DFT results

Calculations on orthorhombic Ag2Ca [Imma, orthorhombic] with RPBE (remark: not checked against measurements) yield a total Fermi surface area, summed over both spins of 19.5 Å⁻², a mean Fermi velocity vF of 8.29 ×10⁵ m/s and an electronic density of states at the Fermi energy, N(EF) of 0.378 states/(eV atom).